| crystal | space group | system | method | DOS near EF (about ±0.4 eV) [states/eV per atom] |
|---|---|---|---|---|
| trigonal Cu₂SSe | #156 | neutral V_Se center (site 3 of 3), 36-atom simulation cell | DFT-PBE | 0.351 |